Simulation summary

Within rev-vdW-DF2, 1T-SnSSe is found to have an elastic constant C33 of 29.10 GPa and an elastic constant C44 of 10.63 GPa.

Within GGA-PBE, trigonal CaInAs in P3m1, no. 156 is found to have an elastic constant C33 of 47.17 GPa and an elastic constant C44 of 20.71 GPa.

trigonal LaLuO3 in P3m1, no. 156 was studied in GGA-PBEsol, where its elastic constant C33 equals 158.7 GPa and its elastic constant C44 equals 73.51 GPa.

Within r2SCAN+rVV10, rhombohedral BP in R3m, no. 160 is found to have an elastic constant C33 of 24.00 GPa, an elastic constant C44 of 5.17 GPa and a Poisson's ratio (Hill average) of 0.228. Measurements on BP (F-43m) find a Poisson's ratio of 0.19.

GaAlP2 in P-4m2 was studied in r2SCAN+rVV10, where its elastic constant C33 equals 140.5 GPa, its elastic constant C44 equals 69.14 GPa, its Poisson's ratio (Hill average) equals 0.252, its Vickers hardness (empirical estimate) equals 8.160 GPa, its longitudinal speed of sound in a polycrystal equals 7.086 km/s and its transverse speed of sound in a polycrystal equals 4.080 km/s.

trigonal Cu2GaAlO4 in P-3m1, no. 164 was studied in GGA-PBEsol, where its elastic constant C33 equals 538.8 GPa and its elastic constant C44 equals 33.49 GPa.

K2OsMoO6 in P4/mmm was studied in GGA-PBE, where its elastic constant C33 equals 398.2 GPa, its elastic constant C44 equals 92.70 GPa, its Poisson's ratio (Hill average) equals 0.256, its longitudinal speed of sound in a polycrystal equals 7.313 km/s, its transverse speed of sound in a polycrystal equals 4.190 km/s and its elastic Debye temperature equals 602.7 K.

Within PBEsol+D3(BJ), wurtzite GaP is found to have an elastic constant C33 of 188.5 GPa, an elastic constant C44 of 40.97 GPa, a Poisson's ratio (Hill average) of 0.252, a Vickers hardness (empirical estimate) of 7.732 GPa, a longitudinal speed of sound in a polycrystal of 6.077 km/s and a transverse speed of sound in a polycrystal of 3.498 km/s. In experiments on GaP (F-43m), the Poisson's ratio is 0.31 (single crystal), the longitudinal speed of sound is 6.33 km/s and the transverse speed of sound is 3.75 km/s. In experiments on GaP (zincblende, F-43m), the hardness is 940 kgf/mm².

Mg2SnSiO6 in R3 was studied in r2SCAN meta-GGA, where its elastic constant C33 equals 279.3 GPa, its elastic constant C44 equals 85.48 GPa, its Poisson's ratio (Hill average) equals 0.256, its longitudinal speed of sound in a polycrystal equals 8.028 km/s, its transverse speed of sound in a polycrystal equals 4.600 km/s and its elastic Debye temperature equals 707.4 K.

Within GGA-PBEsol, SrZrO2Se in P4/mmm is found to have an elastic constant C33 of 165.1 GPa, an elastic constant C44 of 31.36 GPa, a Poisson's ratio (Hill average) of 0.262, a longitudinal speed of sound in a polycrystal of 6.078 km/s, a transverse speed of sound in a polycrystal of 3.454 km/s and an elastic Debye temperature of 431.8 K.

Within GGA-PBE, trigonal TiWN in P31m, no. 157 is found to have an elastic constant C33 of 448.6 GPa and an elastic constant C44 of 152.3 GPa.

Within GGA-PBE, Sc3AlO6 in R3 is found to have an elastic constant C33 of 258.4 GPa, an elastic constant C44 of 89.51 GPa, a Poisson's ratio (Hill average) of 0.291, a longitudinal speed of sound in a polycrystal of 8.781 km/s, a transverse speed of sound in a polycrystal of 4.771 km/s and an elastic Debye temperature of 711.0 K.